hexagonal SnLuLi [P6_3mc, no. 186] by r2SCAN → net magnetic moment 0.00 μB/atom